r²SCAN ΔSCF run on a-InGaZnO4 at a low density of 4.75 g/cm³, Zn atom (with a share of the trapped electrons; neighbours O at 1.92, 1.95 and 1.99 Å; nearest metal In at 2.68 Å; 1.59 Å from the defect) at an O vacancy (charge 0; the missing O was bonded to 1 In and 3 Zn; nearest metals Zn at 1.6 Å, In at 1.6 Å, Zn at 2.3 Å, Zn at 3.0 Å and Zn at 3.1 Å) (remark: not checked against measurements; a learned potential made the glass; includes a lasting rearrangement of the glass) finished: core-level Zn 2p binding-energy shift (relative to its element's mean in the defect-free film) = -0.34 eV